Simulation summary

Formula	Symmetry	Method	Result
Ga₂Al₂As₂O₉	Pbam	r²SCAN	mean phonon frequency (Ga) 254 cm-1; mean phonon frequency (Al) 428 cm-1; mean phonon frequency (As) 243 cm-1; mean phonon frequency (O) 487 cm-1
BaRu₂O₈	C2/m	r²SCAN	mean phonon frequency (Ba) 69 cm-1; mean phonon frequency (Ru) 249 cm-1; mean phonon frequency (O) 381 cm-1
GdPt2Si2	P4/nmm	r²SCAN	mean phonon frequency (Gd) 100 cm-1; mean phonon frequency (Pt) 103 cm-1; mean phonon frequency (Si) 306 cm-1
Sc₆Pd₇Al₁₆	Fm3̄m	r²SCAN	mean phonon frequency (Sc) 183 cm-1; mean phonon frequency (Pd) 127 cm-1; mean phonon frequency (Al) 267 cm-1
6H-CdI₂	P3m1	r²SCAN+rVV10	mean phonon frequency (Cd) 83 cm-1; mean phonon frequency (I) 78 cm-1
TeO₃	P6₃22	r²SCAN	mean phonon frequency (Te) 253 cm-1; mean phonon frequency (O) 473 cm-1
CaP₂S₆	C2/c	r²SCAN	mean phonon frequency (Ca) 147 cm-1; mean phonon frequency (P) 393 cm-1; mean phonon frequency (S) 236 cm-1
Ag₂MgSnSe₄	I4̄2m	r²SCAN+rVV10	mean phonon frequency (Ag) 74 cm-1; mean phonon frequency (Mg) 236 cm-1; mean phonon frequency (Sn) 140 cm-1; mean phonon frequency (Se) 142 cm-1